Computed values

## VCoNi2Si5 (Imm2), (010) surface, 5.7 Å film
DFT (r2SCAN) results
N(E) within ~0.2 eV of EF: 0.529 states/eV per atom

## Ba₃FeSb₂O₆(101̄0) surface (P3̄m1, No. 164), 5.0 Å thin film
vdW-DF results
remark: not the ground state; doubtful: it includes the strain energy of another functional's geometry
surface formation energy: 0.6 J m⁻²

## Y₂Pd₂Ga (P4/mbm, No. 127)
hybrid DFT (HSE06) results
remark: doubtful
N(E) within ~0.2 eV of EF: 0.344 states/eV per atom

## YZrTiNi₉ (R3m, No. 160)
DFT (PBEsol) results
calculated band gap: 0.0 eV

## Ba₃ZrCr₂O₉ (P3̄m1, No. 164), neutral Ba vacancy (V(Ba)) (site 1 of 2), 30-atom supercell
DFT (r2SCAN) results
mean outward NN displacement Δr around the defect: 0.009 Å
displacement d_max of the most displaced host atom: 0.191 Å

## Sr2BiF2, (101) film, about 8 Å thick (on the ordered crystal's own axes), with Cl for the outermost F
DFT (PBEsol) results
mean nearest-neighbour (NN) spacing: 2.669 Å
distance between the outermost atomic planes: 7.510 Å
separation between a replacement atom and the closest atom in the rest of the thin film: 2.811 Å

## BaLa2Pt (R-3m), neutral La vacancy, 28-atom cell
DFT (r2SCAN) results
mean outward NN displacement Δr around the defect: -0.203 Å
displacement d_max of the most displaced host atom: 0.218 Å

## Sr₄Cu₂Al₃(110) surface (C2/m, No. 12), 11.7 Å thin film
r2SCAN+SOC results
N(E) within ~0.2 eV of EF: 0.630 states/eV per atom

## Ta₈Ni(110) surface (I4/mmm, No. 139), 6.7 Å thin film
DFT (PBEsol) results
workfunction: 4.9 eV

## BaCoTaO5 (C2/c), (010) surface, 9.5 Å film
HSE03 results
ionization potential: 6.1 eV

## CaMgSn₂O₆ (R3, No. 146)
vdW-DF3-opt2 results
mixing enthalpy with respect to R3̄ CaSnO₃ and R3̄ MgSnO₃: 11.70 meV/atom

## bct Sn(101) surface (I4/mmm, No. 139), 15.4 Å thin film
WC results
workfunction: 4.1 eV
experimental value: Sn (β (white), I41/amd): work function 4.42 eV (photoelectric)

## CaLa4Y (P4/mmm), (101) surface, 10.7 Å film
hybrid DFT (HSE06) results
remark: doubtful: it includes the strain energy of another functional's geometry
surface formation energy: 0.8 J m⁻²

## TaAsO₅(100) surface (P4/n, No. 85), 10.0 Å thin film
DFT (r2SCAN) results
surface formation energy: 1.3 J m⁻²

## MgZrPtPd (F-43m), (110) surface, 13.7 Å film
DFT (r2SCAN) results
remark: doubtful
N(E) within ~0.2 eV of EF: 0.617 states/eV per atom

## La4BiAs2Te (P2/m)
DFT (r2SCAN) results
N(E) within ~0.4 eV of EF: 0.330 states/eV per atom

## CoNi₇ (P6̄m2, No. 187), Fe atom occupying a Ni lattice site (Fe(Ni)) (site 1 of 3), site fraction 1/21
DFT (r2SCAN) results
substitutional energy: -0.6 eV

## corundum-type In₂S₃, Ni atom occupying an In lattice site (Ni(In)), site fraction 1/12
DFT (r2SCAN) results
total spin magnetic moment of the cell: 1 Bohr magnetons
maximum local spin moment: 0.995 Bohr magnetons

## BaMgH4 (Cmcm), (110) surface, 7.9 Å film
hybrid DFT (HSE06) results
slab thickness between the outermost nuclei: 6.999 Å
closest atom–atom distance: 1.859 Å

## Ag₅F₃Br₂(100) surface (C2/m, No. 12), 10.3 Å thin film
HSEsol+SOC results
remark: doubtful: it includes the strain energy of another functional's geometry
surface formation energy: 0.4 J m⁻²

## YZnAsO(112̄0) surface (R3̄m, No. 166), 3.9 Å thin film
hybrid DFT (HSE06) results
ionization potential: 5.1 eV

## Hf₃ZrS₇Te (P3m1, No. 156)
MS-B86bl results
remark: doubtful
N(E) within ~0.4 eV of EF: 0.167 states/eV per atom

## Mg₂Cd₃S₃Se₂(100) surface (Imm2, No. 44), 4.2 Å thin film
hybrid DFT (HSE06) results
calculated band gap: 3.1 eV

## GaAlAsSb (Pmm2), neutral Ga vacancy (site 1 of 3), 24-atom cell, from the pure elements
DFT (r2SCAN) results
formation energy E_f: 0.5 eV

## Fe3Co2Ni (P4mm), (110) surface, 5.2 Å film
DFT (r2SCAN) results
remark: doubtful: it includes the strain energy of another functional's geometry
surface formation energy: 2.4 J m⁻²

## Fe₃Te₄ (R3̄, No. 148)
PBEsol+DMFT results
largest long-lived d-shell local moment in the paramagnetic state: 1.549 Bohr magnetons
maximum instantaneous local moment of a d shell: 2.263 Bohr magnetons

## Ca2Fe2Ge2N (C2/m), (010) surface, 3.9 Å film
r2SCAN+rVV10 results
workfunction: 3.8 eV

## Rb₄Au₂SbBi (Amm2, No. 38)
DFT (r2SCAN) results
cell length a: 7.027 Å
lattice constant b: 11.14 Å
unit cell dimension c: 7.944 Å

## LiPoO₂Br (P2₁/m, No. 11)
r2SCAN+rVV10 results
formation enthalpy: -1.5 eV/atom

## LiScI₄ (C2/m, No. 12), S atom occupying an I lattice site (S(I)) (next to 1 Li and 2 Sc), site fraction 1/24
r2SCAN+D3(BJ) results
cell length a: 15.48 Å
lattice constant b: 4.065 Å
unit cell dimension c: 7.249 Å
average distance from the dopant site to its 3 nearest neighbors: 2.427 Å
change in average atomic volume: -1.524 %

## CaAsSe₃ (P1, No. 1), C atom occupying an As lattice site (C(As)) (site 1 of 2), site fraction 1/6
DFT-LDA results
total spin magnetic moment of the cell: 0.998 Bohr magnetons
maximum local spin moment: 0.327 Bohr magnetons

## Co₂PtSi₂, film with its surfaces parallel to the (100) planes, slab thickness of about 13 Å, surface indexed in the ordered cell
HISS results
calculated band gap: 0.0 eV